the homogeneous gas-phase protolytic reaction between SnCl4 and HI producing SnCl3I and HCl was studied in CCSD(T)//ωB97X-D3(BJ), where its reaction enthalpy ΔHr (298 K) equals -24.5 kJ/mol. Within HSE06 (partly with r²SCAN force constants) + T-matrix and Boltzmann transport, Hf on Zn's site in wurtzite ZnO (P63mc) (charge +2, no free-carrier scattering, 1e20 defects/cm³) (remark: the same calculation in r2SCAN missed its lab check on dopants that give free carriers; the defect's scattering is probably a little low; the change in the bonds probably reaches beyond the atoms calculated; the longest shear waves are probably too slow) is found to have an average inverse phonon lifetime due to defects at 0.5 THz of 0.46 ns⁻¹ and an average inverse phonon lifetime due to defects at 1 THz of 8.0 ns⁻¹. Within CCSD(T)//ωB97X-D3(BJ), the gas-phase dissociative electron attachment e⁻ + CF3CH=CHCF3 → CF3CHCH⁻ + CF3 (parent molecule: (E)-1,1,1,4,4,4-hexafluoro-2-butene) (remark: not checked against measurements) is found to have a 0 K thermochemical limit for the reaction of 3.07 eV. the reaction NH3* + F* → NH2* + HF* on the Rh(211) surface was studied in optB88-vdW//rev-vdW-DF2 (remark: the same calculation in rev-vdW-DF2 missed its lab check; a lower minimum lies just before the saddle), where its Ea relative to separately adsorbed reactants equals 0.74 eV. Within RPBE//rev-vdW-DF2, MoCl* + H* -> Mo* + HCl* on molybdenum(321) (remark: probably too high; only an estimate, as no saddle converged; the top lies below the separated reactants or products) is found to have an Ea relative to separately adsorbed reactants of 2.41 eV. Within ωB97M-V/SMD//B3LYP-D4, aqueous-phase hydrolysis of the Si–O linkage in Si(OSiH3)2(CH3)-OSiH3, a cluster mimicking a low-dielectric-constant organosilicate, with the assistance of H3PO4 (with 3 extra explicit water molecules and 1 M etchant, via an associative route) (remark: this method missed its lab check) is found to have a gas-phase electronic component of the free-energy barrier at 25 °C of 49.2 kJ/mol, a ΔΔG‡_solv (continuum model, 25 °C) of -12.7 kJ/mol, a zero-point vibrational energy (ZPVE) contribution to the Gibbs energy of activation at 25 °C of 7.1 kJ/mol, a thermal enthalpy component of the free energy barrier at 25 °C of -2.4 kJ/mol and a -TΔS term in the Gibbs free energy barrier at 25 °C of 64.6 kJ/mol. the cleavage of the Si–O bond by HF in water for the Si(OH)3-OSiH3 cluster model of SiO2 (no further explicit waters, etchant at 1 mol/L, associative path) was studied in LC-ωPBE-D3(BJ)/SMD//B3LYP-D4 (remark: this method missed its lab check), where its ΔGRC relative to isolated reactants (T = 25 °C) equals 8.2 kJ/mol, its Gibbs free energy of the first transition state (Si-F bond formation and H transfer) relative to the separated reactants at 25 °C equals 97.9 kJ/mol, its ΔGIM relative to the sum of the isolated reactants (adduct intermediate, T = 25 °C) equals 9.3 kJ/mol, its ΔG‡ of the second TS (Si–O scission with H transfer, 25 °C) measured from the separated reactants equals 93.2 kJ/mol and its ΔG(separated reactants → product complex) at 25 °C equals -2.4 kJ/mol. the reactant complex of the gas-phase reaction SiCl3(CH2CH2CH3) + SiF(OH)(OSiH3)2 → SiCl2(CH2CH2CH3)(OSiF(OSiH3)2) + HCl (singlet; second reactant: a molecular model of a silanol beside a fluoride; surface modeled: silica) was studied in r²SCAN-D4//ωB97X-D3(BJ) (remark: not checked against measurements), where its ΔH_298 with respect to the isolated reactants equals -23.1 kJ/mol. Within r²SCAN+rVV10, the coincidence interface of Al-terminated θ-CuAl2(001) with Ti(0001) (3:15 coincidence cell, rotation angle 15°, Ti strained by 0.1% and -3.6%) (remark: the same calculation in r2SCAN missed its lab check; an idealized interface; the partner is strained, as a thick film wouldn't be; the partner has distorted; the interface was relaxed in a higher electronic state; its electronic or magnetic state is unsure) is found to have a work of separation along the original interface plane, each face keeping its interfacial atoms of 3.67 J m⁻². wurtzite Al0.75Sc0.25N with compensating vacancies on 2.08% of the cation sites and compensating vacancies on 2.08% of the N sites (stress-free, one quasi-random Al35Sc12N47 cell, single domain) was studied in HSE06, where its piezoelectric stress constant e33 equals 2.49 C/m², its piezoelectric stress constant e31 equals -0.61 C/m², its piezoelectric stress constant e15 equals -0.22 C/m² and its effective piezoelectric stress coefficient e31,f of a clamped film equals -2.02 C/m². Within ωB97M-V//ωB97X-D3(BJ), the gas-phase dissociation InH3(SMe2)⁻ (in loosely held pieces) → InH3⁻ + Me2S (remark: not checked against measurements) is found to have a ΔE of dissociation at 0 K of 0.40 eV. an M-phase (P21/c) HfO2 (111) film with 5 layers of metal ions and vacuum on both sides (49 Å² surface cell, 5 H2O added to each of the top and bottom faces) was studied in LDA on r²SCAN+rVV10 geometries (remark: the same calculation in r2SCAN+rVV10 missed its lab check), where its surface energy (mean of both faces, relative to the crystal and free H2O at 0 K) equals -0.97 J m⁻² and its E_ads per H2O on the clean slab (negative if exothermic) equals -1.584 eV.